{"compound": "Si(001)-(2×1):H surface", "system": "cell's unreacted Si-H bonds (14, held in place) around the step BH3(g) + H* → BH2* + H2(g) (at a surface Si atom), lateral cell size 2.4 nm²", "method": "PBEsol Born charges", "remark": "not checked against measurements; the product may have lower forms; rough, from few k-points", "summed infrared intensity of their stretches (after the step, field normal to the surface) [km/mol]": 167}